Q: What does HSE06 give for In substituting for Si in BeAg2SiTe4 (I-4) (1 in 4)?
A: The computed widest band gap in the vicinity of the Fermi level is 1.531 eV and the computed energy gap between occupied and unoccupied states is 0.000 eV.

Q: What does PBEsol give for a (110)-oriented Sc3Ni2Ga surface (P4/mmm) (6.7 Å film)?
A: The work function Φ is 3.73 eV.

Q: What does SOGGA give for CsRbNiCl5 (Imm2)?
A: The ΔE_f is -1.29 eV atom⁻¹.

Task: estimate the WC result for a (0001)-oriented Rh3Ga2Al2 surface (R-3m) (20.2 Å film).
Answer: computed energy gap 0.00 eV